Relaxed structures from a DFT study of CoCp2 adsorbed on amorphous InGaZnO4 with 6.9 OH per nm²

They can include metastable forms and reference structures, such as a clean host or a free molecule. Learned potentials proposed many of the starting structures, and made any amorphous part.

A slab (C10CoGa12H24In12O55Zn12, net moment 1 μB), relaxed in r2SCAN+rVV10 with the first 49 atoms held:
126
Lattice="10.829 0 0 0.3179 10.7511 0 0 0 33" pbc="T T F"
H 6.159 1.301 5.038
H 9.985 6.903 5
O 6.706 1.677 5.732
H 1.831 8.44 5.737
O 10.09 6.826 5.95
H 6.772 5.285 6.134
O 8.868 9.608 6.05
O 2.513 8.651 6.381
H 3.297 10.146 6.561
Zn 3.717 7.121 6.902
Zn 6.086 3.032 7.03
O 6.423 4.947 6.963
O 2.601 5.678 7.016
In 7.698 0.346 7.124
Zn 0.766 6.134 7.088
Ga 9.493 8.29 7.071
O 3.888 10.652 7.162
O 5.386 7.717 7.442
O 4.489 2.702 8.114
O 0.259 7.92 8.051
O 1.716 3.176 8.243
Zn 1.709 9.127 8.236
Ga 4.83 9.322 8.173
O 7.258 2.042 8.269
In 2.622 1.39 8.402
H 9.552 5.044 8.396
O 10.501 5.272 8.447
O 8.415 7.617 8.45
O 6.345 10.305 8.376
In 3.377 4.463 8.578
In 6.727 6.307 8.645
O 9.246 10.389 8.787
O 0.994 0.127 8.881
O 3.435 8.629 9.243
In 5.629 1.426 9.6
O 8.09 4.944 9.619
O 4.987 5.459 9.582
Ga 10.218 0.599 9.681
O 9.913 2.411 9.734
Zn 8.079 2.971 9.749
In 10.23 7.105 9.838
In 7.68 9.351 9.783
In 0.573 3.853 9.89
O 3.678 0.929 10.12
O 2.184 5.177 10.183
Zn 4.381 7.154 10.381
O 6.287 7.765 10.385
O 6.467 2.804 10.964
Zn 2.419 8.977 10.968
O 0.558 8.506 10.896
O 6.576 0.069 10.976
O 1.549 2.367 11.123
O 10.401 5.54 11.214
Zn 5.672 4.574 11.287
Ga 8.681 4.976 11.434
O 9.966 0.347 11.53
O 8.755 8.316 11.497
Ga 2.903 1.19 11.864
O 3.308 7.317 11.909
Ga 7.094 7.524 12.055
Ga 10.278 9.344 12.101
O 8.902 3.306 12.213
O 7.182 5.704 12.215
In 2.318 5.417 12.277
O 3.065 10.103 12.32
In 10.756 2.192 12.446
In 6.58 1.279 12.588
O 4.273 4.603 12.672
O 4.47 1.636 12.883
Zn 4.121 8.617 13.141
O 6.034 8.387 13.255
O 1.623 1.319 13.449
O 0.955 4.059 13.516
Ga 4.746 3.227 13.762
O 1.397 6.55 13.874
O 10.795 9.589 13.86
O 7.486 0.004 14.003
O 6.618 2.941 14.038
Ga 8.418 3.4 14.026
Zn 1.907 10.278 14.187
H 1.895 7.266 14.311
O 9.748 2.141 14.451
O 9.111 5.016 14.535
Ga 6.934 9.256 14.619
Zn 9.25 0.332 14.724
Ga 0.213 5.346 14.751
O 2.988 8.726 14.768
In 1.521 2.551 15.088
O 8.225 8.043 15.083
O 3.638 3.139 15.278
Zn 10.224 8.485 15.356
H 3.601 8.98 15.477
Ga 8.554 6.342 15.725
H 4.493 6.445 15.825
O 5.61 9.652 15.822
H 3.736 3.907 15.863
H 5.491 10.606 15.881
O 1.487 0.667 16.029
O 10.391 6.702 15.977
O 0.746 4.157 16.193
O 10.065 10.171 16.406
H 0.679 0.43 16.51
C 3.955 6.086 16.693
H 2.151 7.41 16.733
O 7.375 5.693 16.912
H 1.168 4.571 16.955
H 9.4 10.143 17.099
H 6.742 6.369 17.178
C 2.719 6.614 17.189
H 5.326 4.551 17.55
C 4.389 5.087 17.603
H 6.317 8.549 17.778
C 2.337 5.871 18.347
H 3.942 9.631 18.258
C 3.392 4.966 18.634
Co 4.158 6.874 18.617
C 5.698 8.304 18.629
H 1.455 6.045 18.944
C 4.416 8.883 18.876
H 3.443 4.292 19.476
C 5.913 7.316 19.615
H 6.758 6.646 19.671
C 3.894 8.336 20.091
C 4.796 7.339 20.525
H 2.944 8.578 20.54
H 4.67 6.693 21.38

A slab (C10CoGa12H24In12O55Zn12, net moment 1 μB), relaxed in r2SCAN+rVV10 with the first 49 atoms held:
126
Lattice="10.829 0 0 0.3179 10.7511 0 0 0 33" pbc="T T F"
H 6.159 1.301 5.038
H 9.985 6.903 5
O 6.706 1.677 5.732
H 1.831 8.44 5.737
O 10.09 6.826 5.95
H 6.772 5.285 6.134
O 8.868 9.608 6.05
O 2.513 8.651 6.381
H 3.297 10.146 6.561
Zn 3.717 7.121 6.902
Zn 6.086 3.032 7.03
O 6.423 4.947 6.963
O 2.601 5.678 7.016
In 7.698 0.346 7.124
Zn 0.766 6.134 7.088
Ga 9.493 8.29 7.071
O 3.888 10.652 7.162
O 5.386 7.717 7.442
O 4.489 2.702 8.114
O 0.259 7.92 8.051
O 1.716 3.176 8.243
Zn 1.709 9.127 8.236
Ga 4.83 9.322 8.173
O 7.258 2.042 8.269
In 2.622 1.39 8.402
H 9.552 5.044 8.396
O 10.501 5.272 8.447
O 8.415 7.617 8.45
O 6.345 10.305 8.376
In 3.377 4.463 8.578
In 6.727 6.307 8.645
O 9.246 10.389 8.787
O 0.994 0.127 8.881
O 3.435 8.629 9.243
In 5.629 1.426 9.6
O 8.09 4.944 9.619
O 4.987 5.459 9.582
Ga 10.218 0.599 9.681
O 9.913 2.411 9.734
Zn 8.079 2.971 9.749
In 10.23 7.105 9.838
In 7.68 9.351 9.783
In 0.573 3.853 9.89
O 3.678 0.929 10.12
O 2.184 5.177 10.183
Zn 4.381 7.154 10.381
O 6.287 7.765 10.385
O 6.467 2.804 10.964
Zn 2.419 8.977 10.968
O 0.568 8.497 10.896
O 6.579 0.072 10.983
O 1.542 2.369 11.133
O 10.407 5.536 11.221
Zn 5.68 4.583 11.277
Ga 8.682 4.98 11.43
O 9.953 0.342 11.526
O 8.767 8.322 11.452
Ga 2.891 1.192 11.855
O 3.296 7.324 11.905
Ga 7.119 7.539 12.074
Ga 10.278 9.333 12.086
O 8.906 3.306 12.216
O 7.191 5.711 12.228
In 2.289 5.443 12.267
O 3.05 10.109 12.331
In 10.738 2.17 12.433
In 6.528 1.254 12.605
O 4.256 4.631 12.645
O 4.436 1.647 12.899
Zn 4.111 8.608 13.14
O 6.012 8.471 13.195
O 1.607 1.326 13.458
O 0.944 4.073 13.548
Ga 4.712 3.26 13.733
O 10.816 9.632 13.835
O 1.35 6.589 13.86
O 6.586 2.945 14.036
Ga 8.399 3.36 14.012
O 7.379 0.042 14.126
Zn 1.912 10.284 14.159
H 1.885 7.281 14.304
O 9.734 2.105 14.465
O 8.402 7.926 14.485
O 9.118 4.911 14.633
Ga 7.02 9.149 14.585
Zn 9.208 0.298 14.724
O 2.939 8.7 14.746
Ga 0.215 5.365 14.772
In 1.456 2.565 15.078
Zn 10.296 8.429 15.247
O 3.588 3.236 15.252
Ga 8.495 6.401 15.536
H 3.441 8.779 15.565
H 3.545 4.099 15.681
H 6.036 1.914 15.934
O 10.323 6.688 15.976
O 1.477 0.71 16.075
O 6.035 8.884 16.098
O 0.996 4.296 16.226
O 9.977 10.064 16.37
H 0.666 0.442 16.533
O 7.125 6.173 16.667
H 6.635 7.013 16.688
H 6.005 9.646 16.684
H 3.742 0.83 16.917
C 5.919 1.414 16.885
H 0.461 4.342 17.023
H 9.284 9.982 17.033
H 5.337 4.783 17.233
C 4.708 0.839 17.406
C 6.949 1.226 17.842
H 7.964 1.585 17.758
H 2.979 3.684 18.075
C 5.125 4.333 18.192
Co 5.369 2.339 18.63
C 3.891 3.758 18.649
C 4.995 0.307 18.69
C 6.365 0.596 18.985
C 6.081 4.204 19.226
H 7.107 4.528 19.163
H 4.607 10.582 19.353
H 6.875 0.357 19.905
C 4.088 3.277 19.966
C 5.46 3.499 20.302
H 3.361 2.761 20.574
H 5.937 3.203 21.224
